Compound, Case, Functional, Remark, Result
shorted metal-ferroelectric-metal structure of Pca2_1 Hf₀.₅Zr₀.₅O₂(001) with B-terminated TiB₂(0001) as top and bottom electrodes, "8 cation planes thick, ordered alloy, AlB2-type TiB2 strained to fit the film, abrupt single-domain model, polarization counted from cubic fluorite", RPBE on r²SCAN+rVV10 geometries, not checked against measurements, internal electric field along the film normal (positive along the polarization) 5.6 MV/cm
shorted metal-ferroelectric-metal structure of Pca2_1 Hf₀.₅Zr₀.₅O₂(111) with Ru(0001) as top and bottom electrodes, "6 cation planes thick, ordered alloy, hcp Ru strained to fit the film, abrupt single-domain model, polarization counted from cubic fluorite, with W in place of the metal of the electrode's first plane at its top interface, polarized toward the top interface", PBEsol on r²SCAN+rVV10 geometries, not checked against measurements; the film became distorted at an interface, internal electric field along the film normal (positive along the polarization) -3.0 MV/cm
ferroelectric orthorhombic (Pca2_1) Hf₀.₅Zr₀.₅O₂(001) sandwiched between RuAl(110) electrodes under short-circuit conditions, "8 cation planes thick, ordered alloy, CsCl-type RuAl strained to fit the film, abrupt single-domain model, polarization counted from cubic fluorite, with 1 O added for each outermost cation at its top interface, polarized toward the top interface", PBEsol on r²SCAN+rVV10 geometries, not checked against measurements, internal electric field along the film normal (positive along the polarization) -0.3 MV/cm
a shorted capacitor of monoclinic (P21/c) HfO2 (001) between Rh(110) electrodes, "8 cation planes thick, clamped to the polar phase's lattice, twofold axis a along the polar phase's long axis, fcc Rh strained to fit the film, abrupt single-domain model", PBEsol on r²SCAN+rVV10 geometries, not checked against measurements, magnitude of the normal component of the electric field within the film 0.0 MV/cm
a shorted capacitor of polar (Pca21) HfO2 (001) between NiO2-ended LaNiO3(001) electrodes, "8 cation planes thick, cubic perovskite LaNiO3 strained to fit the film, abrupt single-domain model, polarization counted from cubic fluorite", PBEsol in Quantum ESPRESSO on r²SCAN+rVV10 geometries, "not checked against measurements; the electrode is strained by up to 6.6%; an electrode reconstructed; sensitive to spin; a band edge is near the Fermi level in r2SCAN+rVV10, so carriers may spill into the film", internal electric field along the film normal (positive along the polarization) -0.1 MV/cm
a shorted capacitor of polar (Pca21) ZrO2 (001) between W(110) electrodes, "8 cation planes thick, bcc W strained to fit the film, abrupt single-domain model, polarization counted from cubic fluorite, with 1/2 O removed for each outermost cation at its top interface, polarized away from the top interface", r²SCAN+rVV10, not checked against measurements, internal electric field along the film normal (positive along the polarization) 2.9 MV/cm
Pca2_1 Hf₀.₅Zr₀.₅O₂(111) ferroelectric capacitor with Ir(111) electrodes under short-circuit boundary conditions, "6 cation planes thick, ordered alloy, fcc Ir strained to fit the film, abrupt single-domain model, polarization counted from cubic fluorite, with 1 O removed for each outermost cation at its top interface, polarized away from the top interface", r²SCAN+rVV10, not checked against measurements, internal electric field along the film normal (positive along the polarization) 3.9 MV/cm
"short-circuited metal/ferroelectric/metal stack of wurtzite Al₀.₆₇Sc₀.₃₃N (0001) on W(110), topped by Al(111)", "8 cation planes thick, ordered alloy with zigzag chains of the rarer cation, bcc W and fcc Al strained to fit the film, abrupt single-domain model, polarized away from the top interface", TASK on r²SCAN+rVV10 geometries, not checked against measurements; an electrode reconstructed, internal electric field along the film normal (positive along the polarization) 3.1 MV/cm
shorted metal-ferroelectric-metal structure of Pca2_1 ZrO₂(001) with Mo(110) as top and bottom electrodes, "8 cation planes thick, bcc Mo strained to fit the film, abrupt single-domain model, polarization counted from cubic fluorite, with 1/2 O added for each outermost cation at its top interface, polarized away from the top interface", TASK on r²SCAN+rVV10 geometries, not checked against measurements, internal electric field along the film normal (positive along the polarization) 1.1 MV/cm
a shorted capacitor of polar (Pca21) Hf0.5Zr0.5O2 (001) between O-ended IrO2(100) electrodes, "8 cation planes thick, ordered alloy, rutile IrO2 strained to fit the film, abrupt single-domain model, polarization counted from cubic fluorite, with 1 O removed for each outermost cation at its top interface, polarized away from the top interface", LDA on r²SCAN+rVV10 geometries, not checked against measurements; an electrode reconstructed, internal electric field along the film normal (positive along the polarization) -4.9 MV/cm
Pt(001)/P4mm-BaTiO₃(001)/Pt(001) junction in short circuit, "17 cation planes thick, ending in BaO, fcc Pt strained to fit the film, abrupt single-domain model, with La in place of all the outermost cations at its top interface, polarized away from the top interface, reached by spontaneous reversal from the opposite polarity", LDA on r²SCAN+rVV10 geometries, not checked against measurements, internal electric field along the film normal (positive along the polarization) 0.3 MV/cm
P4mm PbTiO₃(001) ferroelectric capacitor with RuO₂-terminated SrRuO₃(001) top and bottom electrodes in short circuit, "17 cation planes thick, ending in PbO, cubic perovskite SrRuO3 strained to fit the film, abrupt single-domain model, with Ca in place of all the outermost cations at its top interface, polarized toward the top interface", PBEsol on r²SCAN+rVV10 geometries, "not checked against measurements; sensitive to spin; a band edge is near the Fermi level in r2SCAN+rVV10, so carriers may spill into the film", internal electric field along the film normal (positive along the polarization) -3.5 MV/cm
a shorted capacitor of polar (Pca21) Hf0.5Zr0.5O2 (001) between Ti-ended TiN(111) electrodes, "8 cation planes thick, ordered alloy, rock-salt TiN strained to fit the film, abrupt single-domain model, polarization counted from cubic fluorite, with W in place of all the outermost cations and 1 O added for each outermost cation at its top interface, polarized toward the top interface", r²SCAN+rVV10, not checked against measurements; sensitive to spin, internal electric field along the film normal (positive along the polarization) 6.8 MV/cm
MoN(0001)/w-Al₀.₈₆B₀.₁₄N(0001)/MoN(0001) junction in short circuit with Mo termination of both electrodes, "8 cation planes thick, ordered alloy with zigzag chains of the rarer cation, NiAs-type MoN strained to fit the film, single domain", TASK on r²SCAN+rVV10 geometries, not checked against measurements; the electrode is strained by up to 6.4%; an interface reacted, internal electric field along the film normal (positive along the polarization) 1.1 MV/cm
short-circuited capacitor of tetragonal P42/nmc ZrO₂(100) with Ta-terminated TaN(111) electrodes, "8 cation planes thick, clamped to the polar phase's lattice, pseudocubic indices, fourfold axis in the plane along the polar phase's long axis, rock-salt TaN strained to fit the film, abrupt single-domain model", LDA on r²SCAN+rVV10 geometries, not checked against measurements; an electrode reconstructed; a band edge may be pinned at the Fermi level, magnitude of the normal component of the electric field within the film 1.0 MV/cm
wurtzite Al₀.₆₇Sc₀.₃₃N(0001) film sandwiched between two Pt(111) electrodes under short-circuit boundary conditions, "8 cation planes thick, ordered alloy with zigzag chains of the rarer cation, fcc Pt strained to fit the film, abrupt single-domain model, with Ta in place of the metal of the electrode's first plane at its top interface, polarized toward the top interface", LDA on r²SCAN+rVV10 geometries, not checked against measurements; an electrode reconstructed, internal electric field along the film normal (positive along the polarization) -0.4 MV/cm
t-PbTiO₃(001) (space group P4mm) between Co-terminated CoAl(001) electrodes in short circuit, "16 cation planes thick, ending in TiO2 below and PbO above, CsCl-type CoAl strained to fit the film, abrupt single-domain model, polarized toward the top interface", r²SCAN+rVV10, "not checked against measurements; carriers spilled into the film in r2SCAN+rVV10, so barriers and fields reflect a pinned band edge, not the interface", internal electric field along the film normal (positive along the polarization) -3.5 MV/cm
a shorted capacitor of polar (Pca21) Hf0.5Zr0.5O2 (001) between Nb(001) electrodes, "8 cation planes thick, ordered alloy, bcc Nb strained to fit the film, abrupt single-domain model, polarization counted from cubic fluorite", RPBE on r²SCAN+rVV10 geometries, not checked against measurements, internal electric field along the film normal (positive along the polarization) -1.6 MV/cm
shorted metal-ferroelectric-metal structure of Pca2_1 Hf₀.₅Zr₀.₅O₂(001) with Mo(110) as top and bottom electrodes, "8 cation planes thick, ordered alloy, bcc Mo strained to fit the film, abrupt single-domain model, polarization counted from cubic fluorite, with 1/6 O removed for each outermost cation at its top interface, polarized toward the top interface", r²SCAN+rVV10, not checked against measurements, internal electric field along the film normal (positive along the polarization) 0.2 MV/cm
P4mm KNbO₃(001) ferroelectric capacitor with SrO-terminated SrMoO₃(001) top and bottom electrodes in short circuit, "17 cation planes thick, ending in NbO2, cubic perovskite SrMoO3 strained to fit the film, started as one domain, polarity named as it started", RPBE on r²SCAN+rVV10 geometries, "not checked against measurements; the film split into two opposed domains, so its polarization and field are only means; sensitive to the k-mesh; carriers spilled into the film in r2SCAN+rVV10, so barriers and fields reflect a pinned band edge, not the interface; rough, as the potential in the film isn't linear", internal electric field along the film normal (positive along the polarization) 0.0 MV/cm
a shorted capacitor of polar (Pca21) Hf0.5Zr0.5O2 (001) between Si-ended CoSi2(001) electrodes, "8 cation planes thick, ordered alloy, fluorite-type CoSi2 strained to fit the film, abrupt single-domain model, polarization counted from cubic fluorite, with 1 O removed for each outermost cation at its top interface, polarized away from the top interface", PBEsol on r²SCAN+rVV10 geometries, not checked against measurements; the electrode is strained by up to 5.1%, internal electric field along the film normal (positive along the polarization) 0.7 MV/cm
shorted metal-ferroelectric-metal structure of Pca2_1 Hf₀.₅Zr₀.₅O₂(001) with Mo-terminated MoN(0001) as top and bottom electrodes, "8 cation planes thick, ordered alloy, NiAs-type MoN strained to fit the film, abrupt single-domain model, polarization counted from cubic fluorite", self-consistent HSE06 on r²SCAN+rVV10 geometries, not checked against measurements; the electrode is strained by up to 8.1%; a hybrid is unreliable in the metal, internal electric field along the film normal (positive along the polarization) 5.7 MV/cm
shorted metal-ferroelectric-metal structure of Pca2_1 Hf₀.₅Zr₀.₅O₂(001) with Ta-terminated TaN(111) as top and bottom electrodes, "8 cation planes thick, ordered alloy, rock-salt TaN strained to fit the film, abrupt single-domain model, polarization counted from cubic fluorite, with 1 O added for each outermost cation at its top interface, polarized away from the top interface", LDA on r²SCAN+rVV10 geometries, not checked against measurements, internal electric field along the film normal (positive along the polarization) 4.6 MV/cm
shorted metal-ferroelectric-metal structure of Pca2_1 Hf₀.₅Zr₀.₅O₂(001) with W(110) as top and bottom electrodes, "8 cation planes thick, ordered alloy, bcc W strained to fit the film, abrupt single-domain model, polarization counted from cubic fluorite, with Ti in place of all the outermost cations at its top interface, polarized toward the top interface", r²SCAN+rVV10, not checked against measurements, internal electric field along the film normal (positive along the polarization) 3.4 MV/cm